OFR2 gives HfNi6Zn (P-6m2) a net spin moment of 0.08 μB per atom.
PBEsol predicts that FePtCuNi2 (Pm) (Pm order with 43% unlike pairs) has a net spin moment of 0.79 μB per atom.
r²SCAN gives TiTe3 (P4/mmm, tetragonal) (-2% biaxial strain in the (110) plane) a net spin moment of 0.52 μB per atom.
r²SCAN+rVV10 gives RhNi3Cu4 (I4/mmm, tetragonal) (at 5 GPa) a net spin moment of 0.26 μB per atom.
WC predicts that TaFeNi2 (P4/mmm, tetragonal) has a net spin moment of 0.21 μB per atom.
MS-B86bl gives Fe4NiGa2 (R-3m) (-0.75% biaxial strain in the (0001) plane) a net spin moment of 1.28 μB per atom.
PBEsol gives LaCrCl2F4 (I4/mmm) (spins alternating (001) planes) a net spin moment of 0.00 μB per atom.
TM gives BaFe4O7 (P6_3/m, hexagonal) (remark: not the ground state) a net spin moment of 1.55 μB per atom.
PBEsol predicts that LiCrS2 (C2/m, monoclinic) has a net spin moment of 0.00 μB per atom.
PBEsol gives Co2PdPtNi5 (P1) (remark: doubtful: it relaxed to a cell whose proportions differ from the given one's by over 8%) a net spin moment of 0.85 μB per atom.
HSE06 gives Mn5Ga2Ge (I-4m2) (+2% biaxial strain in the (001) plane) (remark: not the ground state) a net spin moment of 0.00 μB per atom.
vdW-DF-C09 predicts that NiCrF5 (C2/c, monoclinic) has a net spin moment of 0.70 μB per atom.
r²SCAN predicts that ScTi2VO6 (R3, rhombohedral) has a net spin moment of 0.40 μB per atom.
PBEsol predicts that CrC (I41/amd) (on the lattice of CrB) (remark: doubtful: a control may not isolate what it is meant to, or may not be quite as described) has a net spin moment of 0.11 μB per atom.
PBEsol gives Fe3Pt2Pd5 (P4/mmm) (on the lattice of Fe3Pt2Ni5) a net spin moment of 0.94 μB per atom.
MGGAC predicts that TiNbMn2 (P4/mmm, tetragonal) has a net spin moment of 0.14 μB per atom.
SCAN+rVV10 gives CsRb2IrO4 (I-4m2, tetragonal) a net spin moment of 0.25 μB per atom.
optB86b-vdW+U+SOC gives matlockite-type GdOCl (+1.5% uniaxial strain along [001]) a net spin moment of 2.32 μB per atom.
WC predicts that Li2MoF6 (P312) (-1.5% biaxial strain in the (0001) plane, other dimensions held) has a net spin moment of 0.22 μB per atom.
r²SCAN gives Mn3Co4Ge (P4/mmm, tetragonal) a net spin moment of 1.68 μB per atom.
PBEsol predicts that TaMnIrNi (Pmmm) has a net spin moment of 0.44 μB per atom.
PBEsol gives TiCoNi2Ge2 (P4mm, tetragonal) (on the lattice of TiPdNi2Ge2) (remark: doubtful: two programs disagree under PBEsol) a net spin moment of 0.36 μB per atom.
r²SCAN gives TiRhCoIn (I-4m2) a net spin moment of 0.00 μB per atom.
PBEsol gives Mn4CuPdNi2 (Cmmm, orthorhombic) (at 10 GPa) a net spin moment of 0.89 μB per atom.
r²SCAN predicts that CoPt2Ni8 (C2/m, monoclinic) (+0.5% biaxial strain in the (010) plane) has a net spin moment of 0.77 μB per atom.
MS-B86bl gives TiV2NbO8 (P2/m, monoclinic) (at 5 GPa) a net spin moment of 0.25 μB per atom.
TASK gives Cr4Al3 (I4/mmm) (+0.8% biaxial strain in the (001) plane) (remark: doubtful) a net spin moment of 0.10 μB per atom.
HSE06 gives AuCu3-type PuAl3 (+4.5% biaxial strain in the (001) plane, other dimensions held) a net spin moment of 0.00 μB per atom.
LDA gives ZrV2SnSe8 (P-3m1, trigonal) (spins alternating (0001) planes) a net spin moment of 0.00 μB per atom.
optB88-vdW predicts that PbMn2F6 (P-31m, trigonal) (spins alternating (0001) planes) has a net spin moment of 0.00 μB per atom.
LMBJ predicts that LiMgFeO3 (Imm2, orthorhombic) (-1.5% uniaxial strain along [001]) has a net spin moment of 0.00 μB per atom.
PBEsol gives FePd2Ga (P4/mmm) a net spin moment of 0.77 μB per atom.